Calculated properties

With GGA-PBE, we obtain for LiAgClBr (#123) (biaxial ε_∥ = +1.2%, (100) plane) a lowest q = 0 optical phonon frequency ν_opt (minus sign if imaginary) of -152.0 cm^-1.